Calculations on a random mixed crystal of ZrxNb1−xO2 (x = 0.625) in P21/c with DFT-r2SCAN yield an average volume per atom of 11.5 Å3/atom.
With DFT-HSE06, we obtain for As on Si's site next to interstitial Si in diamond cubic Si in Fd-3m (remark: As_Si–Si_i(0) has rearranged away from the named sites) a pair binding energy for EF = Ev + Eg/2 (isolated defects minus complex) of 0.28 eV and a pair binding energy for neutral defects (isolated defects minus complex) of 1.02 eV.
With DFT-r2SCAN, we obtain for a neutral B vacancy in ZrCo3B2 in R-3m (B-rich) an unrelaxed defect formation energy of 2.76 eV.
With DFT-HSE06, we obtain for a (110)-oriented monoclinic Cu2CdSiTeSe3 surface in Cm (half a layer of Te termination above Cu, from the bulk band edges) a CBM depth below vacuum of 4.60 eV.